First-principles data

the first transition state in the aqueous cleavage of the Sn-O bond of SnF3-OSn(OH)3 (a cluster model of SnO2) by HCl, 3 further explicit waters, etchant at 1 mol/L, its parts already together, a path on which the metal first binds the new group; at this point: Sn-Cl forms
functional: B3LYP-D4/C-PCM
Sn–O_LG distance (LG: leaving group): 2.097 Å
magnitude of the imaginary frequency ν‡: 70 1/cm
Sn···Cl distance for the bond being formed: 3.496 Å
forming bond–leaving group bond angle: 70 deg

the first transition state in the aqueous cleavage of the Sn-O bond of SnF3-OSn(OH)3 (a cluster model of SnO2) by HF2⁻, 3 further explicit waters, etchant at 1 mol/L, a path on which the metal first binds the new group; at this point: Sn-F forms and H transfer
functional: B3LYP-D4/C-PCM
Sn–O_LG distance (LG: leaving group): 2.032 Å
magnitude of the imaginary frequency ν‡: 59 1/cm
Sn···F distance for the bond being formed: 3.047 Å
forming bond–leaving group bond angle: 74 deg

the third transition state in the aqueous cleavage of the Sn-O bond of Sn(OH)3-OZn(OH)(H2O)2 (a cluster model of an oxide of In, Ga, Zn or Sn, such as IGZO or ITO) by oxalic acid, 3 further explicit waters, etchant at 1 mol/L, a path on which the metal first binds the new group; at this point: Sn-O forms, Sn-O breaks and H transfer
functional: B3LYP-D4/C-PCM
Sn–O_LG distance (LG: leaving group): 2.755 Å
magnitude of the imaginary frequency ν‡: 123 1/cm
Sn···O distance for the bond being formed: 2.240 Å
forming bond–leaving group bond angle: 57 deg

the second transition state in the aqueous cleavage of the Sn-O bond of Sn(CH3)(OH)2-OSn(OH)2CH3 (a cluster model of a tin-oxo resist) by two HF, 3 further explicit waters, etchant at 1 mol/L, its parts already together, a path on which the metal first binds the new group; at this point: Sn-F forms and H transfer
functional: B3LYP-D4/C-PCM
Sn–O_LG distance (LG: leaving group): 2.175 Å
magnitude of the imaginary frequency ν‡: 79 1/cm
Sn···F distance for the bond being formed: 2.765 Å
forming bond–leaving group bond angle: 74 deg